Simulation summary

rigid-ion Morse (force field) run on tetragonal Ba1 O4 Sr1 Ti1 [I4mm] finished: volume = 14.6 Å³ per atom
LDA run on zinc-blende ZnS finished: total energy with respect to the R3m structure = -1.08 meV/atom
PBEsol run on monoclinic Ge2 Ti1 Zr1 [P2/m] finished: heat of formation = -0.61 eV atom⁻¹
PBEsol run on trigonal Cl1 Mn2 Sb1 [P3m1], on the lattice of Mn2AsCl finished: calculated E_gap = 0.00 eV
PBE+SOC run on L10 AuCu [P4/mmm] finished: DOS near EF (about ±0.2 eV) = 0.293 states/eV per atom
PBE run on tetragonal N5 Nb4 Ti1 [I4/mmm] (remark: doubtful) finished: DOS near EF (about ±0.2 eV) = 0.459 states/eV per atom
PET-OMat-S (machine-learned potential) run on tetragonal Bi2 Cl1 La1 O4 [P4/mmm], +1.5% shear strain between [110] and [001] (remark: without LO-TO splitting) finished: top zone-centre optical mode = 520 1/cm
revTPSS run on tetragonal As2 Pd2 Sr1 [I4/mmm] finished: volume = 19.5 Å³ per atom